DFT (PBE) gives Rb2NiAs2 (Cmcm) a magnetic moment per atom of 0.00 μB/atom.